Calculated properties

compound, space group, functional, mixing energy relative to CdTe and MgTe in the F4̄3m structure [meV atom⁻¹]
ordered Mg₀.₅Cd₀.₅Te, "P4̄m2, No. 115", RPA@r2SCAN, 4.628
ordered Mg₀.₂₅Cd₀.₇₅Te, "P4̄3m, No. 215", PET-MAD-S 1.6 (machine-learned potential), -4.780